Calculations on the reaction O-H* + MoO2Cl2 → O-MoO2Cl* + HCl on amorphous HfO2 surface bearing 6.7 OH groups per nm² (1.19 nm² slab cell, gas phase at 10 Pa) with transition-state theory on r2SCAN+rVV10 (remark: this method missed its lab check on sticking probabilities; a lower path may exist; one patch of a glass that a learned potential made; with estimated vibrations) yield an Arrhenius activation energy for reaction from the adsorbed state (250 °C) of 0.74 eV, a log10(ν / s⁻¹) of the reaction out of the adsorbed state at 250 °C of 13.4, a log10 of the rate constant from the adsorbed state in s⁻¹ at 250 °C of 6.2, a log10(k_−1/s⁻¹) for the reverse step at 250 °C of 12.1 and a log10 γ (γ = reaction probability per collision) at 250 °C of 0.0.

With transition-state theory on ωB97M-V//r2SCAN+rVV10, we obtain for the reaction [C5H7O2]* + Ru(dmpd)2 → dmpd* + [C5H7O2]Ru(dmpd) (Ru(dmpd)2 = bis(2,4-dimethylpentadienyl)ruthenium) at a full inhibitor layer of acetylacetone (enol) (bound by Hacac + NH2* → C5H7O2* + NH3; 3.4 per nm²) on non-crystalline Si3N4 with 4.3 surface NH2 and 4.3 surface NH per square nanometer (1.16 nm² slab cell, gas phase at 10 Pa) (remark: not checked against measurements; from a constrained structure, not a true saddle; its edge-sharing tetrahedra may be unusually reactive; one patch of a glass that a learned potential made; the slab has a lower form; with estimated vibrations) an Arrhenius activation energy for reaction from the adsorbed state (250 °C) of 7.89 eV, a log10 of the rate constant from the adsorbed state in s⁻¹ at 250 °C of -63.1 and a log10 γ (γ = reaction probability per collision) at 250 °C of -75.4.